PtCuAl4 [R-3m] / DFT-PBE (remark: doubtful: it includes the strain energy of another functional's geometry) / formation energy -0.5 eV atom⁻¹
Br3 Cs1 Pb1 [Amm2, No. 38] / DFT-PBEsol / formation energy -1.4 eV atom⁻¹
ordered W₀.₅Mo₀.₅Al₅ [P312, No. 149] / DFT-PBEsol / formation energy -0.2 eV atom⁻¹
La1 O6 Ru1 Sr2 [R-3, No. 148] / DFT (LDA) (remark: doubtful: it includes the strain energy of another functional's geometry) / formation energy -2.7 eV atom⁻¹